Crystal & Case & Method & Remark & Change in formation energy at a hydrostatic volume change of +1.5% (charge -1, Fermi level at the valence band top) [meV] & Change in formation energy at +2% biaxial strain in the (001) plane in the most favourable orientation (charge -1, Fermi level at the valence band top) [meV] & Change in formation energy at +1% strain under uniaxial stress along [110] in the most favourable orientation (charge -1, Fermi level at the valence band top) [meV] \\
\hline
cubic cadmium(II) telluride & pair made of a Te vacancy and the H interstitial (V_Te–H_i), in its lowest form at each charge & HSE06 hybrid DFT & a charge isn't stable at this strain; not checked against measurements & 132 & -51 & -16 \\